Computed values

KSbS2 in C2/c, (001) surface, 5.9 Å film | HSE06@PBE | electron affinity: 3.17 eV